Simulation summary

formula  case  theory  remark  result
gaseous ZnMe(OMe)  name: methoxo(methyl)zinc  binary-encounter-Bethe (BEB) theory on Hartree-Fock orbitals with an ωB97M-V threshold  not checked against measurements  electron-impact ionization rate constant (Maxwellian EEDF, Te = 2 eV) 2.3e-16 m³/s; electron-impact ionization rate constant (Maxwellian EEDF, Te = 3 eV) 1.9e-15 m³/s; electron-impact ionization rate constant (Maxwellian EEDF, Te = 5 eV) 1.2e-14 m³/s; electron-impact ionization rate constant (Maxwellian EEDF, Te = 10 eV) 6.6e-14 m³/s
one Pd atom on a free-standing pristine PtS2 monolayer with the octahedral 1T structure  -  rev-vdW-DF2 on r²SCAN+rVV10 geometries  the same calculation in r2SCAN+rVV10 missed its lab check  maximum binding energy over all sites, relative to the free atom (positive = bound) 2.44 eV; penetration transition-state energy vs. free atom 0.96 eV
a parallel bilayer of HfSe2 on ZrSe2 in AbC AbC stacking  sites lettered from the bottom, anions in capitals, strained to a common lattice  r²SCAN+rVV10  not checked against measurements  van der Waals gap (distance between facing atomic planes) 3.096 angstrom; out-of-plane potential difference (top minus bottom, in vacuum) 38.2 mV; interlayer shear mode of rigid layers 15.8 1/cm; out-of-plane rigid-layer mode frequency 29.6 1/cm; electron transfer from the bottom layer to the top layer -0.98 ×10¹² cm⁻²
alpha-alumina  Hf_{Al} defect, neutral defect, S = 1/2, directionally averaged  r²SCAN + T-matrix and Boltzmann transport  this method missed its lab check; leaves out scattering by the defect's spin or reorientation; may not be converged in the phonon mesh  defect density required to reduce the lattice thermal conductivity by 10% at 300 K 1.4e+19 cm⁻³; defect density required to reduce the lattice thermal conductivity by 50% at 300 K 2.8e+20 cm⁻³